First-principles data

| compound | system | method | remark | result |
|---|---|---|---|---|
| gas-phase reaction Ru(C2H5)Cp(CO)2 + SiCl(OSiH3)3 → RuCpCl(CO)2 + Si(OSiH3)3(CH2CH3) | second reactant: a molecular model of a chloride; surface modeled: silica | PBE0-D3(BJ)//ωB97X-D3(BJ) | not checked against measurements | transition-state enthalpy at 298 K (relative to the separated reactants, singlet path, step 1 of 2) 156.3 kJ/mol |
| Ga-substituted polar orthorhombic Hf₀.₅Zr₀.₅O₂ with Ga on 6.25% of cation sites and 1.56% of the O sites vacant to compensate it | (001) film, -2% biaxial strain, one Hf₁₅Zr₁₅Ga₂O₆₃ SQS | r2SCAN+rVV10 | - | density 8.309 g/cm³; effective polar phonon frequency 308 cm-1 |